Calculated properties

tetragonal Zn2CdMgTe4 (I-42m) by HSE06 -> calculated band gap 2.21 eV
orthorhombic Na3POS3 (Cmc21) by HSE06 -> calculated band gap 4.08 eV
CsIr2O6 (Fd-3m) by PBEsol -> calculated band gap 0.00 eV
Sn6SiO8 (P63mc) by HSE06 -> calculated band gap 2.54 eV
monoclinic Bi2Sr2O2S3 (C2/m) by G0W0 with spin-orbit coupling -> calculated band gap 1.95 eV
MgBe3Si4N8 (P1), no spin by r2SCAN -> calculated band gap 5.63 eV
orthorhombic Ga2SrS4 (Cccm) by DD-RSH-CAM with spin-orbit coupling -> calculated band gap 4.70 eV; vs measured: Ga2SrS4 (orthorhombic, Fddd): band gap = 4.4 eV
rhombohedral CaCN2 (R-3m), start: r²SCAN by GW (G0W0@r2SCAN) -> calculated band gap 5.90 eV
tetragonal Au2CuAsSe4 (I-4) by HSE06 -> calculated band gap 0.00 eV
monoclinic BaAs2Se4 (P21/c) by HSE06 -> calculated band gap 1.59 eV
tetragonal MgGeAs2 (I-42d) by DD-RSH-CAM with spin-orbit coupling -> calculated band gap 1.61 eV
beta-Al3Dy by r2SCAN (remark: 4f levels left out) -> calculated band gap 0.00 eV
orthorhombic In3CuSe5 (C2221) by HSE06 -> calculated band gap 0.90 eV; vs measured: In3CuSe5 (phase not stated): band gap = 1.23 eV
BiIn(BO3)2 (C2) by HSE06 -> calculated band gap 4.83 eV
rhombohedral SnGeNb2P6O24 (R3) by r2SCANh -> calculated band gap 4.68 eV
8H-ZnS by G0W0 with spin-orbit coupling -> calculated band gap 3.73 eV; vs measured: band gap = 3.83 eV (8H)
rhombohedral Sc50C25P (R-3m), spin polarisation off by r2SCAN -> calculated band gap 0.00 eV
rhombohedral NpSm6O12 (R-3) by HSE06 (remark: 4f levels left out) -> calculated band gap 3.73 eV
Bi2(SeO3)2(SeO4) (C2/c) by an optimally tuned hybrid with spin-orbit coupling -> calculated band gap 5.16 eV
In3Se4 (R-3m) by vdW-DF3-opt2 -> calculated band gap 0.00 eV; vs measured: In3Se4 (phase not stated): optical gap = 0.55 eV (approximate, self-doped n-type)
cubic ErPr3O6 (Ia-3) by HSE06 (remark: 4f levels left out) -> calculated band gap 4.69 eV
rhombohedral ZnBaLi2 (R3m) by rev-vdW-DF2 -> calculated band gap 0.00 eV
orthorhombic HfGeS3 (Pnma) by r2SCAN+rVV10 -> calculated band gap 1.27 eV
Au2Ga2Te3Se (C2) by HSE06 -> calculated band gap 0.24 eV